We ran r2SCAN+rVV10 on Mg substituting for Li at a (11-20)-oriented 180° domain wall in R3c LiNbO₃ (Y-wall, charge state +1, defect site (0.25, 0.25, 0.25) in rhombohedral coordinates of the non-polar reference structure, 82 Å² wall area per defect) (remark: not checked against measurements; uncorrected for its images' field, which can attract the wall) and found that its binding energy to the wall (positive if they attract) is 0.002 eV and its size of its energy difference between the two domains is 0.000 eV.

When an interstitial O at the 180° domain wall on (010) in polar orthorhombic (Pca21) HfO2 (wall without tetragonal-mode reversal or polar-layer shift, one q = -2 defect per 53 Å² of wall, located at (0, 0, 0.5) in the non-polar parent cell) is calculated with LDA on r2SCAN+rVV10 geometries (remark: not checked against measurements; the defect partly reverses its neighbours; the defect changes its form as the wall passes; a layer can be half reversed, so the wall's places are only nominal; the extra O can hold its layer partly reversed; the wall slides freely from some places; uncorrected for its images' field, which can attract the wall), the binding energy to the wall (positive if they attract) is 0.029 eV.

When an interstitial proton attached to O at the 180° domain wall lying in the (100) plane of the polar o-phase (Pca2₁) of HfO₂ (tetragonal motif maintained across the boundary, polar layers not offset, defect with charge +1 at (0.25, 0.75, 0.25) in the paraelectric parent cell, O site in 3-fold coordination, 51 Å² of boundary per defect) is calculated with r2SCAN on r2SCAN+rVV10 geometries (remark: not checked against measurements; the fixed cell favours places midway through a step; uncorrected for its images' field, which can attract the wall), the binding energy to the wall (positive if they attract) is 0.003 eV.

We ran r2SCAN+rVV10 on the Mg_Al–Hf_Al complex at a (21-30)-oriented 180° domain wall in wurtzite-phase AlN (IDB* model, kink interval 2½ cells, step mechanism: kink motion, charge: 0, sites: (0.333, 0.667, 0) and (-0.667, -0.333, 0) in nonpolar parent cell coordinates, wall area per defect: 82 Å²) (remark: not checked against measurements) and found that its binding energy to the wall (positive if they attract) is 0.044 eV and its size of its energy difference between the two domains is 0.000 eV.

When Hf_Al at the 180° domain wall parallel to (10-10) in hexagonal wurtzite AlN (zigzag inversion domain boundary (IDB*), charge state q = +1, one defect per 93 Å² of wall) is calculated with LDA on r2SCAN+rVV10 geometries (remark: not checked against measurements; uncorrected for its images' field, which can attract the wall), the binding energy to the wall (positive if they attract) is 0.032 eV and the size of its energy difference between the two domains is 0.000 eV.

When Sc_Al at the 180° domain wall parallel to (21-30) in hexagonal wurtzite AlN (IDB* domain wall, kink-to-kink distance 2½ cells, step carried by the kinks already present, charge state q = 0, planar defect density of 1 per 123 Å² of wall) is calculated with LDA on r2SCAN+rVV10 geometries (remark: not checked against measurements), the binding energy to the wall (positive if they attract) is 0.096 eV and the size of its energy difference between the two domains is 0.000 eV.

We ran r2SCAN on r2SCAN+rVV10 geometries on Hf in place of Zr at the 180° domain wall on (100) in polar orthorhombic (Pca21) ZrO2 (with the tetragonal pattern kept and the polar layers in register, charge 0, defect at (0, 0, 0) of the non-polar parent's cell, one defect per 51 Å² of wall) (remark: not checked against measurements; the fixed cell favours places midway through a step) and found that its binding energy to the wall (positive if they attract) is -0.003 eV.

When Lu_Ga at the 180° domain wall parallel to (21-30) in hexagonal wurtzite GaN (IDB* domain wall, kink-to-kink distance 2½ cells, step carried by the kinks already present, charge state q = 0, planar defect density of 1 per 87 Å² of wall) is calculated with r2SCAN on r2SCAN+rVV10 geometries (remark: not checked against measurements), the binding energy to the wall (positive if they attract) is 0.091 eV and the size of its energy difference between the two domains is 0.000 eV.

We ran LDA on r2SCAN+rVV10 geometries on Ti_Al at the 180° domain wall parallel to (11-20) in hexagonal wurtzite AlN (one defect of charge +1 per 107 Å² of armchair inversion boundary) (remark: not checked against measurements; uncorrected for its images' field, which can attract the wall) and found that its binding energy to the wall (positive if they attract) is 0.096 eV and its size of its energy difference between the two domains is 0.000 eV.

We ran HSE06 on r2SCAN+rVV10 geometries on Ti_Hf at the 180° domain wall on (100) in polar orthorhombic HfO₂ (space group Pca2_1) (with the tetragonal pattern reversed and the polar layers in register, charge 0, defect at (0, 0, 0) of the non-polar parent's cell, one defect per 51 Å² of wall) (remark: not checked against measurements) and found that its binding energy to the wall (positive if they attract) is 0.154 eV and its size of its energy difference between the two domains is 0.001 eV.

When N in place of O at the 180° domain wall on (010) in polar orthorhombic (Pca21) HfO2 (with the tetragonal pattern reversed and the polar layers in register, which is locally Pbca, charge -1, defect at (0.25, 0.75, 0.25) of the non-polar parent's cell, 3-fold O site, one defect per 53 Å² of wall) is calculated with PBEsol on r2SCAN+rVV10 geometries (remark: not checked against measurements; uncorrected for its images' field, which can attract the wall), the binding energy to the wall (positive if they attract) is 0.049 eV and the size of its energy difference between the two domains is 0.000 eV.

When Mn_Ti at the 180° (100) domain wall in tetragonal PbTiO₃ (strained to match SrTiO₃ in a and b, defect carrying charge 0 at (0.5, 0.5, 0.5) in units of the non-polar parent's lattice vectors, sheet density of one defect per 65 Å² of wall) is calculated with PBEsol on r2SCAN+rVV10 geometries (remark: not checked against measurements), the binding energy to the wall (positive if they attract) is 0.105 eV and the size of its energy difference between the two domains is 0.001 eV.

We ran PBEsol on r2SCAN+rVV10 geometries on a vacancy of O at the 180° domain wall on (100) in polar orthorhombic (Pca21) ZrO2 (with the tetragonal pattern kept and the polar layers in register, charge 0, defect at (0.25, 0.75, 0.25) of the non-polar parent's cell, 3-fold O site, one defect per 51 Å² of wall) (remark: not checked against measurements; the wall slides freely from some places; the fixed cell favours places midway through a step) and found that its binding energy to the wall (positive if they attract) is 0.117 eV.

When a (21-30) 180° domain wall decorated with a gallium vacancy in wurtzite GaN (IDB* domain wall, kink-to-kink distance 2½ cells, step carried by the kinks already present, charge state q = -3, planar defect density of 1 per 87 Å² of wall) is calculated with LDA on r2SCAN+rVV10 geometries (remark: not checked against measurements; uncorrected for its images' field, which can attract the wall), the binding energy to the wall (positive if they attract) is 0.608 eV and the size of its energy difference between the two domains is 0.000 eV.

We ran r2SCAN on r2SCAN+rVV10 geometries on a vacancy of Li at the 180° domain wall on (11-20) in R3c LiTaO3 (Y-wall, charge state -1, defect site (0.25, 0.25, 0.25) in rhombohedral coordinates of the non-polar reference structure, 81 Å² wall area per defect) (remark: not checked against measurements; uncorrected for its images' field, which can attract the wall) and found that its binding energy to the wall (positive if they attract) is 0.063 eV and its size of its energy difference between the two domains is 0.001 eV.

We ran HSE06 on r2SCAN+rVV10 geometries on Zr in place of Al at the 180° domain wall on (11-20) in wurtzite AlN (the armchair inversion boundary, charge +1, one defect per 107 Å² of wall) (remark: not checked against measurements; uncorrected for its images' field, which can attract the wall) and found that its binding energy to the wall (positive if they attract) is 0.052 eV and its size of its energy difference between the two domains is 0.000 eV.